Calculated properties

B3LYP-D4/C-PCM gives the second intermediate in the aqueous cleavage of the Si-O bond of Si(OH)3-OAs(OH)2 (a cluster model of arsenic-doped oxide) by water (helped by H3PO4) (3 further explicit waters, etchant at 1 mol/L, associative path; at this point: adduct) a Si-O distance (bond to the leaving group) of 1.911 Å.
rev-vdW-DF2 gives C in place of one Si atom 3.1 Å below the Ni-terminated δ-Ni2Si(100) surface (axes b < a < c) (remark: this method missed its lab check on pure metals; the clean slab may be magnetic) a substitution energy (C taken from gaseous CH4 minus 2 H2, Si returned to solid Si) of 4.25 eV.
GGA-PBEsol predicts that the hcp Ru(0001) / C40 VSi2(0001) junction (listed from the bottom up, matched at 3:1 surface cells, strained by up to 1.7%, close-packed rows parallel) (remark: the same calculation in r2SCAN missed its lab check; an idealized interface) has a work of adhesion (between the lower Ru and the upper VSi2) of 5.29 J/m².
r²SCAN gives an additional Mg atom in organosilicate glass (SiCOH) containing one CH3 group for every three Si (in the 0 charge state, mean over the most stable site of each cell) (remark: not checked against measurements; the glass is a bond-switching model) a solution energy (against bulk Mg) of 0.68 eV and a solution energy (against a free Mg atom) of -1.03 eV.